Calculated properties

Calculations on the rhombohedral Zr2Nb2C3 (11-20) surface [No. 166] (slab thickness = 4.8 Å) with DFT-LDA (remark: doubtful: it includes the strain energy of another functional's geometry) yield a surface energy of 3.2 J/m².
With r²SCAN+D3(BJ), we obtain for the orthorhombic Sc2S3 (001) surface [No. 70] (slab thickness = 21.8 Å) a surface energy of 0.8 J/m².
Calculations on the (001) surface of Ir8Rh2Co [C2/m] (5.8 Å film) with GGA-PBEsol yield a surface energy of 3.3 J/m².
Calculations on the (001) surface of Au3Ag4In2 [C2/m] (8.2 Å film) with HSEsol+SOC (remark: doubtful: it includes the strain energy of another functional's geometry) yield a surface energy of 1.2 J/m².
With DFT-LDA, we obtain for the cubic Rh3Ga (111) surface [No. 221] (slab thickness = 6.6 Å) a surface energy of 1.9 J/m².
Calculations on the tetragonal Si2C (110) surface [No. 141] (slab thickness = 8.0 Å) with GGA-PBEsol (remark: doubtful: the reference from which the result counts may be unsound) yield a surface energy of 1.9 J/m².
Calculations on the (001) surface of MgSn2 [C2/m] (8.6 Å film) with MS0 (remark: doubtful: it includes the strain energy of another functional's geometry) yield a surface energy of 0.4 J/m².
With HSE12, we obtain for the (11-20) surface of Au4In2Sb [R-3m] (5.4 Å film) (remark: doubtful: it includes the strain energy of another functional's geometry) a surface energy of 0.5 J/m².
With GGA-PBEsol, we obtain for the trigonal TiMn2O6 (10-10) surface [No. 162] (slab thickness = 8.3 Å) (remark: not the ground state) a surface energy of 1.8 J/m².
With r²SCAN+D3(BJ)-ATM, we obtain for the monoclinic Ca3Ag2F8 (001) surface [No. 10] (slab thickness = 9.6 Å) a surface energy of 0.5 J/m².
With HSE, we obtain for the orthorhombic BaPdZn2 (001) surface [No. 63] (slab thickness = 11.3 Å) (remark: doubtful: it includes the strain energy of another functional's geometry) a surface energy of 0.7 J/m².
Calculations on the (010) surface of YAsSe [Pnma] (9.6 Å film) with WC (remark: doubtful: it includes the strain energy of another functional's geometry) yield a surface energy of 1.3 J/m².
With r²SCAN, we obtain for the tetragonal CaC4O4 (110) surface [No. 141] (slab thickness = 9.7 Å) a surface energy of 0.4 J/m².
Calculations on the (11-20) surface of PtPdAgB [R3m] (6.1 Å film) with HSE (remark: doubtful: it includes the strain energy of another functional's geometry) yield a surface energy of 1.4 J/m².
With HSE, we obtain for the tetragonal InAsO4 (110) surface [No. 141] (slab thickness = 9.7 Å) a surface energy of 0.7 J/m².
Calculations on the tetragonal Mg2Pd3Zn (110) surface [No. 123] (slab thickness = 6.3 Å) with GGA-PBEsol yield a surface energy of 1.4 J/m².
With DFT-LDA, we obtain for the orthorhombic RuAl2 (001) surface [No. 70] (slab thickness = 11.0 Å) (remark: doubtful: it includes the strain energy of another functional's geometry) a surface energy of 2.2 J/m².
With GGA-PBEsol, we obtain for the monoclinic TiCoNi2Si2 (001) surface [No. 11] (slab thickness = 13.9 Å) a surface energy of 2.8 J/m².
With r²SCAN, we obtain for the orthorhombic TlI3 (010) surface [No. 62] (slab thickness = 15.5 Å) a surface energy of 0.1 J/m².
With GGA-PBEsol, we obtain for the (10-10) surface of Zr2Ni4ZnAl [P-3m1] (14.1 Å film) a surface energy of 2.5 J/m².
With SevenNet-l3i5 (machine-learned potential), we obtain for the hexagonal UHg2 (10-10) surface [No. 191] (slab thickness = 8.8 Å) a surface energy of 0.9 J/m².
With r²SCAN, we obtain for the orthorhombic La5CoAu2 (100) surface [No. 55] (slab thickness = 4.5 Å) a surface energy of 0.7 J/m².
Calculations on the (010) surface of BaAg [Pnma] (4.9 Å film) with r²SCAN yield a surface energy of 0.5 J/m².
With vdW-DF, we obtain for the orthorhombic LaTaN2O (010) surface [No. 57] (slab thickness = 11.2 Å) (remark: doubtful: it includes the strain energy of another functional's geometry) a surface energy of 1.4 J/m².